With PBE0-D3(BJ)/SMD//B3LYP-D4, we obtain for the aqueous cleavage of the W-O bond of WO2(OH)-OWO2OH (a cluster model of WO3) by HF2⁻ (3 further explicit waters, etchant at 1 mol/L, a path on which the metal first binds the new group) (remark: this method missed its lab check; includes the metal's uptake of water; the metal may hold too few waters; forms with a further bridge, which can be much lower, were left out) a Gibbs free energy of association of the separated reactants into the reactant complex at 25 °C of -37.3 kJ mol⁻¹, a free energy of intermediate 1 (bond not yet cleaved, new ligand other than water bound to the metal) at 25 °C with respect to the separated reactants of -49.1 kJ mol⁻¹, a Gibbs free energy of TS2 (W–F bond formation with H transfer) relative to the separated reactants at 25 °C of -34.5 kJ mol⁻¹, a relative Gibbs energy ΔG of INT2 (bond uncleaved, incoming non-water group bound to the metal, 25 °C, separated reactants as zero) of -75.4 kJ mol⁻¹ and a ΔGPC relative to isolated reactants (T = 25 °C) of -45.2 kJ mol⁻¹. Calculations on Al-O bond breaking by HF(aq) in Al2O3 modeled as an AlF2(H2O)-OAl(OH)2(H2O) cluster (3 additional explicit waters, etchant concentration 1 mol/L, via initial coordination of the entering group to the metal) with PBE0-D3(BJ)/SMD//B3LYP-D4 (remark: this method missed its lab check; includes the metal's uptake of water; the metal may hold too few waters; forms with a further bridge, which can be much lower, were left out) yield a Gibbs free energy of association of the separated reactants into the reactant complex at 25 °C of -17.2 kJ mol⁻¹, a Gibbs free energy difference ΔG at 25 °C of transition state 1 (Al-F formation accompanied by H transfer) with respect to the sum of the isolated reactants of 3.0 kJ mol⁻¹, a G_rel of the intermediate after coordination of a new non-water ligand to the metal and before bond cleavage (25 °C, reference: separated reactants) of -41.3 kJ mol⁻¹, a ΔG of TS2 vs. separated reactants (Al–O cleavage, 25 °C) of -4.6 kJ mol⁻¹ and a ΔGPC relative to isolated reactants (T = 25 °C) of -33.8 kJ mol⁻¹. Calculations on the neutral hydrolysis of the Si-N bond in the silicon oxynitride cluster model Si(OSiH3)2(OH)-NHSiH3 in water (in neat water with 3 additional explicit waters, associative route) with ωB97M-V/C-PCM//B3LYP-D4 (remark: this method missed its lab check) yield a Gibbs free energy of association of the separated reactants into the reactant complex at 25 °C of 10.5 kJ mol⁻¹, a Gibbs free energy of the first transition state (Si-O bond formation) relative to the separated reactants at 25 °C of 52.6 kJ mol⁻¹, a Gibbs free energy of the first intermediate (adduct) relative to the separated reactants at 25 °C of 52.7 kJ mol⁻¹, a free energy of intermediate 2 (an adduct) with respect to the isolated reactants at 25 °C of 92.1 kJ mol⁻¹, a Gibbs energy of the third reaction intermediate (adduct) minus the summed Gibbs energies of the individual reactants at 25 °C of 27.1 kJ mol⁻¹ and a ΔGPC relative to isolated reactants (T = 25 °C) of -15.2 kJ mol⁻¹. With ωB97M-V/C-PCM//B3LYP-D4, we obtain for the aqueous cleavage of the Si-O bond of Si(OH)-O at a corner of the prism Si6O9, on the edge between its two triangles, whose other corners bear H (a cluster model of SiO2) by HF (extra explicit waters: 3, etchant: 1 M, mechanism: associative) (remark: this method missed its lab check) a Gibbs free energy of association of the separated reactants into the reactant complex at 25 °C of 26.3 kJ mol⁻¹, a Gibbs free energy of the first transition state (Si-F bond formation) relative to the separated reactants at 25 °C of 54.8 kJ mol⁻¹, a Gibbs free energy of the first intermediate (adduct) relative to the separated reactants at 25 °C of 54.7 kJ mol⁻¹, a relative Gibbs energy of TS2 (2 H transfers, 25 °C, separated reactants = 0) of 63.9 kJ mol⁻¹, a free energy of intermediate 2 (an adduct) with respect to the isolated reactants at 25 °C of 57.6 kJ mol⁻¹ and a G(TS3, Si-O breaking) − ΣG(isolated reactants) at 25 °C of 61.2 kJ mol⁻¹. With ωB97M-V/SMD//B3LYP-D4, we obtain for the reaction Si(OH)3-OTi(OH)3 + OH⁻ (aqueous Si–O cleavage, Ti silicate cluster model) (extra explicit waters: 3, etchant: 1 M, mechanism: associative) (remark: this method missed its lab check; includes the metal's uptake of water; the metal may hold too few waters; forms with a further bridge, which can be much lower, were left out) a Gibbs free energy of association of the separated reactants into the reactant complex at 25 °C of -55.1 kJ mol⁻¹, a G(TS1) − ΣG(isolated reactants) at 25 °C (Si–O bond formation and 2 H transfers) of 26.5 kJ mol⁻¹, a ΔG(INT) vs. separated reactants (adduct, 25 °C) of -6.0 kJ mol⁻¹, a ΔG of TS2 vs. separated reactants (Si–O cleavage, 25 °C) of 5.8 kJ mol⁻¹ and a ΔGPC relative to isolated reactants (T = 25 °C) of -29.9 kJ mol⁻¹. With LC-ωPBE-D3(BJ)/SMD//B3LYP-D4, we obtain for the aqueous cleavage of the Si-N bond of Si(NH2)2F-NHSiH3 (a cluster model of silicon nitride) by water (helped by NH3) (3 further explicit waters, etchant at 1 mol/L, associative path) (remark: this method missed its lab check) a Gibbs free energy of association of the separated reactants into the reactant complex at 25 °C of 27.0 kJ mol⁻¹, a Gibbs free energy difference ΔG at 25 °C of transition state 1 (Si-O formation accompanied by H transfer) with respect to the sum of the isolated reactants of 49.8 kJ mol⁻¹, a Gibbs free energy of the first intermediate (adduct) relative to the separated reactants at 25 °C of 20.7 kJ mol⁻¹, a free energy of intermediate 2 (an adduct) with respect to the isolated reactants at 25 °C of -19.6 kJ mol⁻¹, a Gibbs energy of the third reaction intermediate (adduct) minus the summed Gibbs energies of the individual reactants at 25 °C of -1.3 kJ mol⁻¹ and a TS4 Gibbs energy ΔG referenced to the separate reactants at 25 °C (transfer of hydrogen) of 24.3 kJ mol⁻¹. Calculations on F⁻-induced scission of the Ge-H bond of Ge(GeH3)F2-H (a Ge model cluster) in water (extra explicit waters: 3, etchant: 1 M, mechanism: associative) with ωB97M-V/C-PCM//B3LYP-D4 (remark: this method missed its lab check) yield a Gibbs free energy of association of the separated reactants into the reactant complex at 25 °C of 44.1 kJ mol⁻¹, a Gibbs free energy of the first intermediate (adduct) relative to the separated reactants at 25 °C of 0.9 kJ mol⁻¹, a Gibbs free energy of TS2 (Ge–O bond formation) relative to the separated reactants at 25 °C of 41.1 kJ mol⁻¹, a free energy of intermediate 2 (an adduct) with respect to the isolated reactants at 25 °C of 35.4 kJ mol⁻¹, a Gibbs energy of the third transition state relative to the separated reactants (Ge-H breaks and 3 H transfers, 25 °C) of 128.7 kJ/mol and a ΔGPC relative to isolated reactants (T = 25 °C) of -42.1 kJ mol⁻¹. With ωB97M-V/SMD//B3LYP-D4, we obtain for the aqueous cleavage of the Ga-O bond of [Ga(H2O)5-OH2]³⁺ by water (neat H₂O, water-exchange pathway, 3 added explicit H₂O) (remark: this method missed its lab check; continuum solvation is poor at so high a charge) a Gibbs free energy of association of the separated reactants into the reactant complex at 25 °C of -43.5 kJ mol⁻¹, a free energy change from the separate reactants to the Ga-O bond-breaking transition state at 25 °C of 9.0 kJ mol⁻¹ and a ΔGPC relative to isolated reactants (T = 25 °C) of -39.3 kJ mol⁻¹. With ωB97M-V/C-PCM//B3LYP-D4, we obtain for H3O⁺-mediated Si–N bond hydrolysis in Si(OH)3–NHCH3 (SiCN cluster model) in aqueous solution (extra explicit waters: 3, etchant: 1 M, mechanism: associative) (remark: this method missed its lab check) a Gibbs free energy of association of the separated reactants into the reactant complex at 25 °C of -26.9 kJ mol⁻¹, a Gibbs free energy of the first transition state (Si-O bond formation) relative to the separated reactants at 25 °C of -22.9 kJ mol⁻¹, a ΔG(INT) vs. separated reactants (adduct, 25 °C) of -23.5 kJ mol⁻¹, a Gibbs energy of the Si–N cleavage/H-transfer transition state TS2 at 25 °C relative to the reactants at infinite separation of 14.3 kJ mol⁻¹ and a ΔGPC relative to isolated reactants (T = 25 °C) of -94.6 kJ mol⁻¹. Calculations on OH⁻-mediated Ga–N bond scission in the GaN model cluster Ga(OH)2(H2O)-NH2 in water (3 additional explicit water molecules, 1 M etchant, hydrolysis) with ωB97M-V/C-PCM//B3LYP-D4 (remark: this method missed its lab check; includes the metal's uptake of water; the metal may hold too few waters) yield a Gibbs free energy of association of the separated reactants into the reactant complex at 25 °C of -11.2 kJ mol⁻¹, a free energy change from the separate reactants to the Ga-N bond-breaking transition state at 25 °C of -15.2 kJ mol⁻¹ and a ΔGPC relative to isolated reactants (T = 25 °C) of -24.6 kJ mol⁻¹. Calculations on the aqueous cleavage of the Si-O bond of SiF3-OSO2OH (a cluster model of SiO2 in sulfuric acid) by H3PO4 (extra explicit waters: 3, etchant: 1 M, mechanism: associative) with r²SCAN-D4/SMD//B3LYP-D4 (remark: this method missed its lab check) yield a Gibbs free energy of association of the separated reactants into the reactant complex at 25 °C of -49.2 kJ mol⁻¹, a Gibbs free energy of the first transition state (Si-O bond formation) relative to the separated reactants at 25 °C of -36.2 kJ mol⁻¹, a Gibbs free energy of the first intermediate (adduct) relative to the separated reactants at 25 °C of -61.5 kJ mol⁻¹, a Gibbs free energy of TS2 (Si–O bond formation) relative to the separated reactants at 25 °C of -45.3 kJ mol⁻¹, a free energy of intermediate 2 (an adduct) with respect to the isolated reactants at 25 °C of -72.0 kJ mol⁻¹ and a TS3 free energy vs. free reactants (H transfer with Si-O bond rupture, 25 °C) of -39.4 kJ mol⁻¹. With DLPNO-CCSD(T)/CBS//B3LYP-D4 plus ωB97M-V/SMD solvation, we obtain for Si–N bond cleavage in Si(OH)3-NH2 (silicon nitride cluster model) via acid hydrolysis with aqueous H3O⁺ (extra explicit waters: 3, etchant: 1 M, mechanism: associative) (remark: this method missed its lab check) a Gibbs free energy of association of the separated reactants into the reactant complex at 25 °C of -9.5 kJ mol⁻¹, a Gibbs free energy of the first transition state (Si-O bond formation) relative to the separated reactants at 25 °C of -0.8 kJ mol⁻¹, a Gibbs free energy of the first intermediate (adduct) relative to the separated reactants at 25 °C of -13.9 kJ mol⁻¹, a free energy of intermediate 2 (an adduct) with respect to the isolated reactants at 25 °C of 3.4 kJ mol⁻¹, a G(TS3, Si-N breaking) − ΣG(isolated reactants) at 25 °C of 18.8 kJ mol⁻¹ and a ΔGPC relative to isolated reactants (T = 25 °C) of -72.9 kJ mol⁻¹. With PBE0-D3(BJ)/SMD//B3LYP-D4, we obtain for the aqueous cleavage of the Hf-O bond of Hf(OH)3-OZr(OH)3 (a cluster model of doped or mixed HfO2) by HF (3 additional explicit waters, etchant concentration 1 mol/L, via initial coordination of the entering group to the metal) (remark: this method missed its lab check; includes the metal's uptake of water; the metal may hold too few waters; forms with a further bridge, which can be much lower, were left out) a Gibbs free energy of association of the separated reactants into the reactant complex at 25 °C of -57.8 kJ mol⁻¹, a Gibbs free energy of the first transition state (Hf-F bond formation) relative to the separated reactants at 25 °C of -36.4 kJ mol⁻¹, a G_rel of the intermediate after coordination of a new non-water ligand to the metal and before bond cleavage (25 °C, reference: separated reactants) of -105.3 kJ mol⁻¹, a ΔG of TS2 vs. separated reactants (Hf–O cleavage, 25 °C) of -46.8 kJ mol⁻¹ and a ΔGPC relative to isolated reactants (T = 25 °C) of -68.6 kJ mol⁻¹. Calculations on Si-N hydrolysis in Si(NH2)2F-NHSiH3 (SiN cluster model, aqueous, ethylenediamine-assisted) (extra explicit waters: 3, etchant: 1 M, mechanism: associative) with ωB97M-V/SMD//B3LYP-D4 (remark: this method missed its lab check) yield a Gibbs free energy of association of the separated reactants into the reactant complex at 25 °C of 21.1 kJ mol⁻¹, a Gibbs free energy of the first transition state (Si-O bond formation) relative to the separated reactants at 25 °C of 45.1 kJ mol⁻¹, a Gibbs free energy of the first intermediate (adduct) relative to the separated reactants at 25 °C of 31.1 kJ mol⁻¹, a ΔG(separated reactants → TS2) at 25 °C (H transfer) of 36.5 kJ mol⁻¹, a free energy of intermediate 2 (an adduct) with respect to the isolated reactants at 25 °C of 17.0 kJ mol⁻¹ and a ΔG(TS3, H transfer) vs. separated reactants at 25 °C of 30.9 kJ mol⁻¹. Calculations on Ge–Si bond oxidation in GeH(SiH3)F-SiH3 (SiGe model cluster) by aqueous HO2⁻ (stepwise oxidation mechanism, 3 additional explicit waters, etchant concentration 1 mol/L) with ωB97M-V/C-PCM//B3LYP-D4 (remark: this method missed its lab check) yield a Gibbs free energy of association of the separated reactants into the reactant complex at 25 °C of 11.0 kJ mol⁻¹, a Gibbs free energy of the first intermediate (adduct) relative to the separated reactants at 25 °C of 10.0 kJ mol⁻¹, a Gibbs energy of the second intermediate relative to the separated reactants (with the bond whole, 25 °C) of -9.1 kJ/mol, a Gibbs energy of the third transition state relative to the separated reactants (Ge-O forms, Ge-Si breaks, O-O breaks and H transfer, 25 °C) of 10.0 kJ/mol and a ΔGPC relative to isolated reactants (T = 25 °C) of -475.0 kJ mol⁻¹. With LC-ωPBE-D3(BJ)/SMD//B3LYP-D4, we obtain for the aqueous cleavage of the Ge-F bond of [GeF5-F]²⁻ by OH⁻ (3 further explicit waters, etchant at 1 mol/L, dissociative path) (remark: this method missed its lab check; continuum solvation is poor at so high a charge) a Gibbs free energy of association of the separated reactants into the reactant complex at 25 °C of 38.2 kJ mol⁻¹, a relative Gibbs free energy of the intermediate at 25 °C (bond broken and not replaced, separated reactants = 0) of 137.4 kJ mol⁻¹ and a ΔGPC relative to isolated reactants (T = 25 °C) of 2.6 kJ mol⁻¹. With ωB97M-V/SMD//B3LYP-D4, we obtain for the aqueous cleavage of the P-O bond of [PH(O)2-OCH2CH3]⁻ by OH⁻ (3 further explicit waters, etchant at 1 mol/L, associative path) (remark: this method missed its lab check; continuum solvation is poor at so high a charge) a Gibbs free energy of association of the separated reactants into the reactant complex at 25 °C of 27.2 kJ mol⁻¹, a ΔG(INT) vs. separated reactants (adduct, 25 °C) of 117.1 kJ mol⁻¹ and a ΔGPC relative to isolated reactants (T = 25 °C) of -21.9 kJ mol⁻¹. Calculations on Si–C bond cleavage by HF in the low-k organosilicate cluster model SiF3-CH3 in aqueous solution (no further explicit waters, etchant at 1 mol/L, direct path with no adduct) with DLPNO-CCSD(T)/CBS//B3LYP-D4 plus ωB97M-V/SMD solvation (remark: this method missed its lab check) yield a Gibbs free energy of association of the separated reactants into the reactant complex at 25 °C of 21.3 kJ mol⁻¹, a Gibbs energy of the transition state relative to the separated reactants (Si-F forms, Si-C breaks and H transfer, 25 °C) of 182.8 kJ/mol and a ΔGPC relative to isolated reactants (T = 25 °C) of -77.3 kJ mol⁻¹. Calculations on Zr-O bond breaking by HF(aq) in ZrO2 modeled as a Zr(OH)2F-OZr(OH)3 cluster (3 additional explicit waters, etchant concentration 1 mol/L, via initial coordination of the entering group to the metal) with PBE0-D3(BJ)/SMD//B3LYP-D4 (remark: this method missed its lab check; includes the metal's uptake of water; the metal may hold too few waters; forms with a further bridge, which can be much lower, were left out) yield a Gibbs free energy of association of the separated reactants into the reactant complex at 25 °C of -51.0 kJ mol⁻¹, a Gibbs free energy difference ΔG at 25 °C of transition state 1 (Zr-F formation accompanied by H transfer) with respect to the sum of the isolated reactants of -14.2 kJ mol⁻¹, a G_rel of the intermediate after coordination of a new non-water ligand to the metal and before bond cleavage (25 °C, reference: separated reactants) of -65.8 kJ mol⁻¹, a ΔG of TS2 vs. separated reactants (Zr–O cleavage, 25 °C) of -57.8 kJ mol⁻¹ and a ΔGPC relative to isolated reactants (T = 25 °C) of -75.1 kJ mol⁻¹. Calculations on aqueous H2O2 oxidation, with HF participating, of the Si–Ge bond in a cluster mimicking SiGe (Si(GeH3)(OH)2-GeH3) (3 extra explicit H2O, preassociated etchant at 1 mol/L, multistep oxidation) with LC-ωPBE-D3(BJ)/SMD//B3LYP-D4 (remark: this method missed its lab check) yield a Gibbs free energy of association of the separated reactants into the reactant complex at 25 °C of 11.1 kJ mol⁻¹, a G(TS1) − ΣG(isolated reactants) at 25 °C (Si–O bond formation and 3 H transfers) of 77.8 kJ mol⁻¹, a ΔG(INT) vs. separated reactants (adduct, 25 °C) of 56.2 kJ mol⁻¹, a relative free energy ΔG of transition state 2 (H transfer accompanying Ge–O formation and rupture of Si–Ge and O–O) at 25 °C with the separated reactants taken as zero of 111.0 kJ mol⁻¹ and a ΔGPC relative to isolated reactants (T = 25 °C) of -457.0 kJ mol⁻¹. Calculations on the wet-etch step in which H3PO4 and H3O⁺ in water jointly break the Si-O bond of the SiO2 cluster model SiF3-OSi(OH)3 (3 additional explicit water molecules, 1 M preassociated etchant, associative pathway) with ωB97M-V/SMD//B3LYP-D4 (remark: this method missed its lab check) yield a Gibbs free energy of association of the separated reactants into the reactant complex at 25 °C of 21.6 kJ mol⁻¹, a Gibbs free energy of the first intermediate (adduct) relative to the separated reactants at 25 °C of 18.2 kJ mol⁻¹, a free energy of intermediate 2 (an adduct) with respect to the isolated reactants at 25 °C of 39.8 kJ mol⁻¹, a Gibbs energy of the third reaction intermediate (adduct) minus the summed Gibbs energies of the individual reactants at 25 °C of 40.7 kJ mol⁻¹, a G_rel of the 4th TS (Si–O bond-breaking step, 25 °C, separated reactants as reference) of 50.4 kJ mol⁻¹ and a ΔGPC relative to isolated reactants (T = 25 °C) of 24.1 kJ mol⁻¹. With r²SCAN-D4/SMD//B3LYP-D4, we obtain for HF2⁻-mediated Si–Ge bond scission in the SiGe model cluster Si(SiH3)2(OH)-GeH3 in water (extra explicit waters: 3, etchant: 1 M, mechanism: associative) (remark: this method missed its lab check) a Gibbs free energy of association of the separated reactants into the reactant complex at 25 °C of 14.0 kJ mol⁻¹, a G(TS1) − ΣG(isolated reactants) at 25 °C (Si–F bond formation and 2 H transfers) of 42.9 kJ mol⁻¹, a Gibbs free energy of the first intermediate (adduct) relative to the separated reactants at 25 °C of 39.1 kJ mol⁻¹, a relative Gibbs energy ΔG of INT2 (bond cleaved, incoming group bound to the central atom, 25 °C, separated reactants as zero) of 43.1 kJ mol⁻¹ and a ΔGPC relative to isolated reactants (T = 25 °C) of -65.0 kJ mol⁻¹. Calculations on the splitting of Zn(OH)(H2O)2-OIn(OH)2(H2O) at the Zn-O linkage by aqueous HCl etchant (cluster model for IGZO, ITO and other In, Ga, Zn or Sn oxides) (3 extra explicit H2O, [preassociated etchant] = 1 M, via initial coordination of the entering group to the metal) with r²SCAN-D4/SMD//B3LYP-D4 (remark: this method missed its lab check; includes the metal's uptake of water; the metal may hold too few waters; forms with a further bridge, which can be much lower, were left out) yield a Gibbs free energy of association of the separated reactants into the reactant complex at 25 °C of -55.5 kJ mol⁻¹, a Gibbs free energy of the first transition state (Zn-Cl bond formation) relative to the separated reactants at 25 °C of -47.7 kJ mol⁻¹, a G_rel of the intermediate after coordination of a new non-water ligand to the metal and before bond cleavage (25 °C, reference: separated reactants) of -77.9 kJ mol⁻¹, a ΔG of TS2 vs. separated reactants (Zn–O cleavage, 25 °C) of -50.3 kJ mol⁻¹ and a ΔGPC relative to isolated reactants (T = 25 °C) of -73.2 kJ mol⁻¹. Calculations on HF2⁻-mediated Ti–O bond scission in the TiO2 model cluster Ti(OH)3-OTi(OH)3 in water (3 additional explicit waters, etchant concentration 1 mol/L, via initial coordination of the entering group to the metal) with LC-ωPBE-D3(BJ)/SMD//B3LYP-D4 (remark: this method missed its lab check; includes the metal's uptake of water; the metal may hold too few waters; forms with a further bridge, which can be much lower, were left out) yield a Gibbs free energy of association of the separated reactants into the reactant complex at 25 °C of 3.8 kJ mol⁻¹, a Gibbs free energy difference ΔG at 25 °C of transition state 1 (Ti-F formation accompanied by H transfer) with respect to the sum of the isolated reactants of 18.6 kJ mol⁻¹, a free energy of intermediate 1 (bond not yet cleaved, new ligand other than water bound to the metal) at 25 °C with respect to the separated reactants of -26.7 kJ mol⁻¹, a Gibbs free energy of TS2 (Ti–F bond formation) relative to the separated reactants at 25 °C of 2.3 kJ mol⁻¹, a relative Gibbs energy ΔG of INT2 (bond uncleaved, incoming non-water group bound to the metal, 25 °C, separated reactants as zero) of -47.4 kJ mol⁻¹ and a ΔG(TS3, H transfer) vs. separated reactants at 25 °C of -3.1 kJ mol⁻¹.